Calculated properties

Q: What does r²SCAN give for the (100) surface of La32PN31 (space group P4mm)?
A: The surface energy σ is 0.65 J m-2.

Q: What does r²SCAN give for La2ZrO5 (space group C2/c) (no spin)?
A: The volume is 15.3 Å^3/atom.

Task: estimate the r²SCAN result for Co3Te8 (space group R-3).
Answer: volumetric mass density 7.69 g/cm^3, E_compound − E_competing phases 39 meV atom⁻¹, cohesive energy of the solid 3.04 eV atom⁻¹ and D(E_F) 0.18 per eV per atom

Q: What does r²SCAN give for Pt₃Ag₂ (space group R3̄m, #166)?
A: The E_compound − E_competing phases is 52 meV atom⁻¹, the cohesive energy of the solid is 4.57 eV atom⁻¹ and the D(E_F) is 0.87 per eV per atom.

Q: What does the study of a defect (r2SCAN+rVV10, against HSE06's band edges) give for a carbon substitutional on sulfur in ordered CdSe₀.₂S₀.₈ (space group R3m, #160)?
A: The E_form (mid-gap Fermi level, growth conditions favoring the defect) is 4.84 eV.

Task: estimate the PET-MAD result for a (010)-oriented surface of TiWB (space group Cmcm, #63).
Answer: E_ads(CO, molecular) (MLIP energies and geometries) -3.94 eV

Task: estimate the r2SCAN+U result for a (110)-oriented surface of BaMn₂V₂O₈ (space group I4₁/acd, #142).
Answer: surface energy σ 0.90 J m-2

Task: estimate the r²SCAN result for BaCu2Ge (space group Pmmn).
Answer: E_form -0.30 eV atom⁻¹

Q: What does r²SCAN give for YNbN₂ (space group P6₃/mmc, #194)?
A: The volume is 12.2 Å^3/atom.

Task: estimate the HSE06 with spin-orbit coupling result for In₂GeSe (space group I4̄2d, #122).
Answer: HSE06+SOC band gap 0.32 eV and E_inv (HSE06, negative for inverted bands) 0.34 eV

Task: estimate the r²SCAN result for PbSc₂S₄ (space group Pnma, #62).
Answer: magnetic moment 0.00 μB per atom

Q: What does r2SCAN+rVV10 give for La2I3Cl3 (space group Cm)?
A: The computed electronic band gap is 2.61 eV.

Q: What does r²SCAN give for Dy₂Rh₃Si (space group R3̄m, #166)?
A: The G is 60 GPa and the Young's modulus E is 160 GPa.

Task: estimate the r²SCAN result for YBiO3 (space group R3c).
Answer: electron polaron level below the CBM 2.72 eV, self-trapping energy of the electron polaron 0.79 eV and electron self-trapping energy at a metal or metalloid site 0.79 eV

Q: What does r²SCAN give for a (0001)-oriented surface of Rb₃V₅O₁₄ (space group P31m, #157)?
A: The surface energy σ is 0.38 J m-2.

Task: estimate the r²SCAN result for Nb₂Cu (space group I4/mmm, #139).
Answer: area-weighted mean surface energy from the Wulff construction 2.205 J m-2, fractional area of the dominant set of symmetry-equivalent faces on the Wulff polyhedron 29 %, flatness of the equilibrium crystal shape 1.09, elongation of the Wulff shape 1, ECS sphericity 0.97 and energy of formation of a 5 nm nanocrystal 0.446 eV atom⁻¹

Q: What does r²SCAN give for Ag₁₆Cu₈RuP₇Se₃₂ (space group P1, #1)?
A: The G is 13 GPa and the Young's modulus E is 36 GPa.

Task: estimate the r²SCAN result for Ra₃Er₂O₅I₂ (space group I4/mmm, #139).
Answer: volumetric mass density 7.73 g/cm^3 and E_compound − E_competing phases 26 meV atom⁻¹

Task: estimate the r2SCAN+rVV10 result for AgHC₂O₂ (space group P2₁/c, #14).
Answer: E_form -0.54 eV atom⁻¹

Task: estimate the revTPSS result for TaNi₆Al (space group P6₃/mmc, #194).
Answer: volume 11.3 Å^3/atom

Task: estimate the r²SCAN result for a dilute solid solution of chromium in Ti₅Al₂C₃ MAX phase.
Answer: enthalpy of dissolution per Cr atom 0.84 eV, dissolution energy of chromium at saturation 0.93 eV and Cr impurity relaxation volume Ω_rel -4.9 Å^3

Q: What does r²SCAN give for Cs₂Mo₃O₁₀ (space group C2/c, #15)?
A: The electron polaron level below the CBM is 1.80 eV and the self-trapping energy of the electron polaron is 0.80 eV.

Task: estimate the r²SCAN result for the (010) surface of CuSe2 (space group Pnnm).
Answer: r²SCAN adsorption energy E_ads of molecularly adsorbed CH₄ -0.07 eV

Q: What does r²SCAN give for V₅Te₈ (space group C2/m, #12)?
A: The site magnetic moment (max.) is 2.01 μB, the saturation magnetisation μ_0M_s is 0.32 T, the spin polarization ratio at the Fermi energy (absolute value) is 79 % and the min(E_non-FM) − E_FM is 16 meV per magnetic atom.